asymmetric CSL boundary of fcc Cu with an N interstitial, Σ75, 52.2°, (3 -4 0)/(2 -11 10), stability rank 2 (of 90 sites, from the most stable down) by ML interatomic potential, 1.04 solute atoms per nm² of area | LAK + Landauer transport (remark: the same calculation in r2SCAN missed its lab check on pure metals' clean boundaries; may depend on the cell's size) | excess specific resistance relative to the clean boundary: 0.11 fΩ m² | AR: 0.311 fΩ m² | mean electron reflectivity: 26.6 % | Landauer conductance per unit area: 0.8555 ×10¹⁵ S/m²
initially bare Ge(100), with buckled dimers (p(2×2)), after adsorbing 6.3 O per nm², 1.28 nm² cell | RPBE//r²SCAN+rVV10 (remark: a rebuilt layer, which a real surface needn't reach; r2SCAN+rVV10 missed its lab check on level shifts) | ΔV_vac relative to the unmodified surface, referenced to the bulk-like potential in the slab interior: 0.44 eV
beta-Si3N4 [P63/m], Pt on Si's site, net spin 0 μB at charge 0 and 1 μB at charge -1 | DFT-r2SCAN (remark: this method missed its lab check) | transition level ε(0/1−) measured from the VBM: 1.58 eV | transition level ε(0/1−) measured down from the CBM: 3.41 eV
interstitial O in amorphous In-Ga-Zn oxide (In:Ga:Zn = 4:1:1), at a site where it rests at charge 0 as a peroxide ion, with O bonded to In at 2.32 Å, In at 2.35 Å, Zn at 2.49 Å, and O bonded to In at 2.24 Å, In at 2.27 Å, In at 2.62 Å | HISS (remark: a learned potential made the glass; not checked against measurements, and a related check on crystals missed; a single hole may be bound too weakly; one site in one model; includes a lasting rearrangement of the glass) | transition level ε(0/1−) measured down from the CBM: 0.54 eV | transition level ε(1−/2−) measured down from the CBM: 1.68 eV | transition level ε(0/1−) measured from the VBM: 2.67 eV | transition level ε(1−/2−) measured from the VBM: 1.53 eV